First-principles data

DFT-LDA gives a nanosheet of SnSSe (remark: doubtful) an electron affinity of 5.97 eV.
r²SCAN+rVV10 predicts that a nanosheet of ordered MoS1.5Se0.5 (remark: doubtful) has an electron affinity of 3.91 eV.
PW91 gives a sheet of HfSSe (remark: doubtful) an electron affinity of 4.88 eV.
DFT (PBEsol) predicts that a nanosheet of Ga2AlIn3Se6 (isotropic in-plane strain of +2.4%) (remark: doubtful) has an electron affinity of 4.67 eV.
DFT (PBE) predicts that a nanosheet of ZnMgAsCl (remark: doubtful) has an electron affinity of 3.93 eV.
RPBE predicts that a nanosheet of PtSnTe4 (isotropic in-plane strain of +1.2%) has an electron affinity of 4.75 eV.
DFT (PBE) predicts that a nanosheet of BiSbTe3 has an electron affinity of 4.29 eV.
DFT-LDA gives a sheet of Sb2Ge3O9 (+1% uniaxial strain in its plane, at right angles to a shortest lattice vector) an electron affinity of 2.56 eV.
revPBE+D3(BJ) gives a nanosheet of ZnPbTe2 (isotropic in-plane strain of +1%) (remark: doubtful) an electron affinity of 3.98 eV.
DFT-LDA gives a nanosheet of PtSnS4 an electron affinity of 5.17 eV.
PBE+D3 gives a nanosheet of HgGeCl6 an electron affinity of 5.19 eV.
DFT (PBEsol) predicts that a sheet of Pt2SSe3 (on the lattice of Ge2SSe3) (remark: doubtful) has an electron affinity of 4.23 eV.
PBE0@PBE gives a nanosheet of Sr3SO6 an electron affinity of 0.97 eV.
DFT-LDA predicts that a nanosheet of ordered Hf0.5Zr0.5Se2 has an electron affinity of 5.36 eV.
rev-vdW-DF2 predicts that a sheet of Ge2SeTe (+2% uniaxial strain in its plane, at right angles to a shortest lattice vector) has an electron affinity of 3.95 eV.
DFT (PBEsol) gives a nanosheet of WSeTe (remark: doubtful) an electron affinity of 3.20 eV.